Calculated properties

We ran PBE on S_Ga^0 in a sheet of GaS (cell size N_atoms = 36) and found that its total magnetic moment per cell is 1 μB and its largest on-site spin moment is 0.272 μB.
We ran PBEsol on P_S (site 2 of 3) in orthorhombic ordered CdS0.875Se0.125 (No. 65) (dopant: P, 7.14%) (remark: doubtful: the moment doesn't fit the electron count, so bands are partly filled on this k-mesh) and found that its total magnetic moment per cell is 0.553 μB and its largest on-site spin moment is 0.102 μB.
We ran rev-vdW-DF2 on v_Ge^0 (site 2 of 15) in trigonal ordered Ge0.9375Si0.0625 (No. 156) (cell size N_atoms = 48) (remark: doubtful: the moment doesn't fit the electron count, so bands are partly filled on this k-mesh) and found that its total magnetic moment per cell is 0.518 μB and its largest on-site spin moment is 0.049 μB.
We ran PBEsol on v_N^0 in rhombohedral ZnSiN2 (No. 166) (cell size N_atoms = 28) and found that its total magnetic moment per cell is 0.905 μB and its largest on-site spin moment is 0.053 μB.
We ran r²SCAN on a neutral Si vacancy (next to 1 C) in GeSiCSn (P3m1) (32-atom cell) (remark: doubtful) and found that its total magnetic moment per cell is 0.445 μB and its largest on-site spin moment is 0.386 μB.
When a neutral Al vacancy in wurtzite AlAs (P63mc) (36-atom cell) is calculated with PBEsol (remark: doubtful), the total magnetic moment per cell is 0.246 μB and the largest on-site spin moment is 0.031 μB.
We ran r²SCAN on F_i^0 in tetragonal BiFeO2S (No. 99) (cell size N_atoms = 30) (remark: doubtful) and found that its total magnetic moment per cell is 0.453 μB and its largest on-site spin moment is 3.651 μB.
We ran r2SCAN+rVV10 on Mn substituting for Ag in AgI (F-43m) (1 in 16) (remark: doubtful: the moment doesn't fit the electron count, so bands are partly filled on this k-mesh) and found that its total magnetic moment per cell is 4.25 μB and its largest on-site spin moment is 4.011 μB.
We ran PBEsol on Zr substituting for Sc in ScGa2AlN4 (P3m1) (1 in 4) and found that its total magnetic moment per cell is 0.924 μB and its largest on-site spin moment is 0.152 μB.
When Pb substituting for Al (site 1 of 2) in In2Al3As5 (C2) (1 in 9) is calculated with PBE (remark: doubtful), the total magnetic moment per cell is 0.381 μB and the largest on-site spin moment is 0.033 μB.
We ran PBEsol on Mo_V in tetragonal AlVSe4 (No. 82) (1 in every 5 substituted) (remark: doubtful: the moment doesn't fit the electron count, so bands are partly filled on this k-mesh) and found that its total magnetic moment per cell is 0.704 μB and its largest on-site spin moment is 0.373 μB.
When a neutral N interstitial in w-BN (P63mc) (36-atom cell) is calculated with PBEsol, the total magnetic moment per cell is 1 μB and the largest on-site spin moment is 0.241 μB.
When v_Sn^0 in rutile SnO2 (cell size N_atoms = 24) is calculated with PBEsol, the total magnetic moment per cell is 3.99 μB and the largest on-site spin moment is 0.563 μB.
When N substituting for O (site 3 of 3) in Ta2O5 (Cmmm) (10% N) is calculated with PBE, the total magnetic moment per cell is 1 μB.
When v_Cl^0 in NaCl (cell size N_atoms = 32) is calculated with PBE, the total magnetic moment per cell is 1 μB and the largest on-site spin moment is 0.123 μB.
We ran PBEsol on Al_Ta^0 in double perovskite Sr2AlTaO6 (cell size N_atoms = 40) (remark: doubtful: the moment doesn't fit the electron count, so bands are partly filled on this k-mesh) and found that its total magnetic moment per cell is 1.332 μB and its largest on-site spin moment is 0.118 μB.
We ran LDA on a neutral Se vacancy in Se (P3121) (27-atom cell) (remark: doubtful) and found that its total magnetic moment per cell is 0.001 μB.
We ran PBE on a neutral Ge vacancy in GeSiO4 (P2/c) (24-atom cell) and found that its total magnetic moment per cell is 4 μB and its largest on-site spin moment is 0.487 μB.
We ran PBE+D3(BJ) on v_Hg^0 in rhombohedral K4HgP2 (No. 166) (cell size N_atoms = 28) and found that its total magnetic moment per cell is 2 μB and its largest on-site spin moment is 0.690 μB.
When Fe substituting for Ni in H2NiO2 (P-3m1) (1 in 9) is calculated with LDA+U, the total magnetic moment per cell is 20 μB and the largest on-site spin moment is 3.659 μB.
When v_B^0 (site 2 of 2) in trigonal AlB5N6 (No. 157) (cell size N_atoms = 36) is calculated with r²SCAN, the total magnetic moment per cell is 3 μB and the largest on-site spin moment is 0.523 μB.
We ran PBEsol on F_i^0 in wurtzite BeO (No. 186) (cell size N_atoms = 36) and found that its total magnetic moment per cell is 1 μB and its largest on-site spin moment is 0.440 μB.
When Pb_Al (site 3 of 5) in rhombohedral ordered AlP0.4As0.6 (No. 160) (1 in every 15 substituted) is calculated with r²SCAN (remark: doubtful), the total magnetic moment per cell is 0.250 μB and the largest on-site spin moment is 0.027 μB.
When Pb substituting for In (site 4 of 6) in In6Ga2Se5S3 (P3m1) (5.56% Pb) is calculated with PBE+D3(BJ) (remark: doubtful), the total magnetic moment per cell is 0.288 μB and the largest on-site spin moment is 0.041 μB.